Calculated properties

Formula & System & Method & Remark & Result \\
\hline
bare Mo(110) & reaction Hf(NMe2)4 → Hf(NMe2)3* + NMe2* (Hf(NMe2)4 = tetrakis(dimethylamido)hafnium), 1.12 nm² cell, gas at 10 Pa & transition-state theory on r2SCAN+rVV10 & this method missed its lab check on sticking probabilities; a higher saddle may lie on the way; with estimated vibrations & log₁₀ of the Arrhenius prefactor for the surface reaction starting from the adsorbed state, in s⁻¹, at 250 °C 13.1; log10(k/s⁻¹) from the adsorbed state at 250 °C 8.1 \\
amorphous In-Ga-Zn oxide (In:Ga:Zn = 3:1:2) & 24 Zn atoms, defect-free, quenched sample 7 & r2SCAN with semicore states & such values missed their lab check; a learned potential made the glass & average absolute nuclear quadrupole coupling constant C_Q of ⁶⁷Zn across all sites 21.6 MHz; mean absolute ⁶⁷Zn quadrupolar coupling constant C_Q over the 18 sites coordinated by 4 O atoms 20.6 MHz; mean absolute ⁶⁷Zn quadrupolar coupling constant C_Q over the 5 sites coordinated by 5 O atoms 19.6 MHz \\
surface reaction Ir(PF$_{3}$)$_{2}$_ads → Ir(PF$_{3}$)_ads + PF$_{3}$_ads at the Al/Ir-terminated (110) surface of IrAl & - & optB88-vdW//rev-vdW-DF2 & the same calculation in rev-vdW-DF2 missed its lab check; an earlier saddle may be higher & transition-state energy relative to the adsorbed reactant 1.24 eV \\
SiO$_{2}$(101) (α-cristobalite, 4.9 single silanols/nm²) & band of the O-H stretch of weakly hydrogen-bonded OH bonded to Si (the lower in wavenumber of 2 such; one mode per cell) at the reacting site before the step O-HfCl3* + NH3 → O-HfCl2(NH2)* + HCl (earlier: HfCl4 binds at O-H and loses Cl as HCl), cell covering 1.6 square nanometres & r2SCAN+rVV10 & such values missed their lab check in r2SCAN+rVV10 & harmonic vibrational wavenumber ν̃ 3634 cm^-1; vibrational wavenumber in the harmonic approximation with hydrogen exchanged for deuterium 2647 cm^-1 \\
O-loss channel forming SiH$_{2}$⁻ in DEA to gaseous Si(O)H$_{2}$ & - & ωB97M-V//ωB97X-D3(BJ) & not checked against measurements & thermodynamic energy threshold E$_{thr}$ at 0 K 5.21 eV \\
bare wurtzite ZnO(10-10) & ordered monolayer of the thiol C8H18S (R-SH → RS* + H*, R = octyl, H* on a surface anion), packing density 3.98 molecules/nm², 2 per supercell & rev-vdW-DF2 & this kind of calculation missed its lab check; such changes were mostly too negative & work function change upon coating (vacuum level shift, no band bending) -0.78 eV \\
c-indium sesquioxide & Ni$_{In}$ defect, charge 0, spin 1/2, on the In site with 6 O at a mean 2.18 Å, about Ci symmetry, nucleus: Ni with 6 O at 1.96 to 2.18 Å, part of the defect and with the most spin & PBEsol on HSE06 geometries & not checked against measurements & nickel-61 quadrupolar coupling constant C$_{Q}$ -32.6 MHz \\
one ruthenium atom on an unsupported, defect-free monolayer of InSe & adatom at its adsorption site, supercell with 64 sheet atoms & HSE06+rVV10 on r2SCAN+rVV10 geometries & the spin state depends on the k-mesh & E$_{HOMO}$ − E$_{vac}$ (atom side) -4.21 eV; absolute LUMO level on the vacuum scale, atom side -3.97 eV \\
[Co(NH$_{3}$)$_{2}$(H$_{2}$O)$_{4}$]³⁺ complex in water & octahedral structure, 2S + 1 = 1 & B3LYP-D4/C-PCM with no outer waters & - & r(Co–NH₃) 1.921 Å; distance from Co to the nearest coordinated water oxygen 1.928 Å; longest Co–water bond distance 1.967 Å \\
hydrogen-free a-SiOC containing 9 at.% carbon (Si$_{42}$C$_{10}$O$_{64}$ cell) & reaction Si-O + H2 → Si-H + H-O of one molecule with one Si-O bond, cleavage of one 1.68 Å bond chosen for a low-lying product, between an attacked Si bonded to 3 O and 1 C and a leaving O bridging 2 Si at an angle of 125° & rev-vdW-DF2 on r2SCAN+rVV10 geometries & barely checked against measurements; the glass is a bond-switching model; probably about 0.2 eV too low, to judge by coupled cluster on molecules & ΔE‡ (relative to the separated gas molecule and glass) 1.49 eV; barrier to reaction from the molecule's energetically most favourable state beside the bond 1.63 eV \\
hydroxylated monoclinic HfO2(-111), with 2.3 terminal OH and 2.3 bridging OH per nm² & Hf atom (bonded to 4 I, and to O of the surface) of intact adsorbed HfI4, coverage 0.76 per nm² & PBEsol ΔSCF on r2SCAN+rVV10 geometries & its lab check passed, but had no case like this; its calibration, in a metal, may not carry over; at best metastable, as a reacted form is lower; a bond of the surface opens; less sure for a transition metal in a compound & Hf 4f7/2 BE (vs. E$_{vac}$ of the adsorbate-free surface, one-point calibration to experiment) 21.74 eV \\
dissociation of adsorbed Al(N(CH$_{3}$)$_{2}$) into Al* and N(CH$_{3}$)$_{2}$* on W(110) & - & rev-vdW-DF2 & this method missed its lab check & transition-state energy relative to the adsorbed reactant 0.53 eV \\